Computed values

We ran DFT (r2SCAN) on a HgGeSe(110) slab (Pmn21, No. 31) (9.9 Å film) and found that its CBM depth below vacuum is 4.26 eV.
When In2GeTe (I-42d, No. 122) is calculated with hybrid DFT (HSE06), the volume per atom is 32.8 Å3/atom.
We ran PET-MAD-S 1.6 (machine-learned potential) on Ag8ZrHfSc10 (I4/mmm, No. 139) and found that its G_Hill is 35.93 GPa, its VRH Young's modulus is 92.85 GPa, its max. Γ phonon freq. (computed cell) is 229.8 cm⁻¹, its mixing enthalpy with respect to P4/mmm Sc5HfAg4 and P4/mmm Sc5ZrAg4 is 0.062 meV atom⁻¹, its Hill-averaged Poisson ratio is 0.292 and its longitudinal wave velocity of the polycrystalline aggregate is 4.396 km/s.
We ran r2SCAN-L on Rh2MgSi (Fm-3m, No. 225) and found that its density of states N(E) averaged over approximately EF ± 0.2 eV is 0.339 states/eV per atom and its mean Fermi velocity ⟨vF⟩ is 4.450 10⁵ m/s.
When PtHf2S2Te2Se2 (Cm, No. 8) is calculated with PET-OMat-S (machine-learned potential) (remark: doubtful: it includes the strain energy of another functional's geometry), the ΔHf is -0.87 eV atom⁻¹.
We ran r2SCAN+SOC on a substitutional Zr impurity at the Ti site in PdTiTe4 (P-3m1, No. 164) (1 in 4) (remark: doubtful: it includes the strain energy of another functional's geometry) and found that its substitutional energy is -0.69 eV.
When a NiRuY2(110) slab (Fm-3m, No. 225) (9.5 Å film) is calculated with SevenNet-0 (machine-learned potential), the surface energy γ is 1.00 J m-2.
We ran PBEsol+DMFT on CuAgTeO (P4/nmm, No. 129) and found that its largest long-lived d-shell local moment in the paramagnetic state is 0.715 Bohr magnetons and its largest equal-time local magnetic moment of any d shell is 0.877 Bohr magnetons.
We ran DFT (r2SCAN) on PdPt14Mn (P4/mmm, No. 123) and found that its density of states N(E) averaged over approximately EF ± 0.4 eV is 1.252 states/eV per atom, its DOS spin polarization near EF is 2.45 % and its maximum spin magnetic moment on a single atom is 4.169 Bohr magnetons.
When Sc4AlInSi4 (P4/m) is calculated with AM05, the density of states N(E) averaged over approximately EF ± 0.4 eV is 0.406 states/eV per atom.
When the (11-20) surface of Co2Pd2Ni (R3m) (5.2 Å film) is calculated with DFT (PBEsol), the workfunction is 4.75 eV.
We ran DFT (r2SCAN) on Zr3Te (P4/mmm) and found that its cell parameter a is 3.742 angstrom and its cell parameter along the c axis is 6.444 angstrom.
When a substitutional S impurity at the Te site in Pd3Te4 (Fd-3m, No. 227) (3.12% S) is calculated with DFT-LDA, the density of states N(E) averaged over approximately EF ± 0.4 eV is 0.553 states/eV per atom.
When a substitutional Hf impurity at the La site in AlRu2LaO6 (Pmn21, No. 31) (1 in 4) is calculated with DFT (r2SCAN), the density of states N(E) averaged over approximately EF ± 0.4 eV is 0.563 states/eV per atom.
When Pd2Co3Fe2 (C2/m, No. 12) is calculated with DFT (r2SCAN), the computed band gap is 0.00 eV.
When Al3NiCuIrY3 (P-6, No. 174) is calculated with DFT (r2SCAN), the ΔHf is -0.69 eV atom⁻¹.
When Ca2Pd2Bi (P4/mbm) is calculated with DFT (r2SCAN), the volume per atom is 23.0 Å3/atom.
We ran DFT (PBEsol) on the (010) surface of CdGeN2 (Pna21) (6.9 Å film) and found that its valence band maximum below the vacuum level is 5.81 eV.
We ran hybrid DFT (HSE06) on a wolframite-type TaScO4(110) slab (P2/c, No. 13) (7.3 Å film) and found that its computed band gap is 5.07 eV.
We ran hybrid DFT (HSE06) on a neutral S vacancy (site 4 of 5) in Pb3Cd3S5Se (P1) (24-atom cell, from the pure elements) (remark: doubtful: it includes the strain energy of another functional's geometry) and found that its E_form is 2.14 eV.
When GaNaO2 (I-42d, No. 122) is calculated with DFT (PBEsol), the ΔHf is -1.93 eV atom⁻¹.
We ran hybrid DFT (HSE06) on a substitutional Ca impurity at the La site in Fe5La3O12 (Ia-3d, No. 230) (1 in 12) and found that its computed largest eigenvalue gap in the neighborhood of the Fermi level is 2.478 eV, its net magnetic moment of the simulation cell (spin only) is 99 Bohr magnetons and its maximum spin magnetic moment on a single atom is 4.245 Bohr magnetons.
We ran DFT (PBEsol) on a neutral vacancy on the H sublattice (site 4 of 4) in a sheet of CuC3NH4I (40-atom cell) (remark: doubtful) and found that its CBM depth below vacuum is 4.48 eV.
When a neutral S-on-Cd antisite defect (next to 1 S and 3 Se) in ZnCd5S2Se4 (P31m, No. 157) (36-atom cell) is calculated with DFT (r2SCAN), the mean radial shift ⟨Δr⟩ of the defect's first neighbours (negative if inward) is 0.040 angstrom and the greatest distance moved by any host atom is 0.302 angstrom.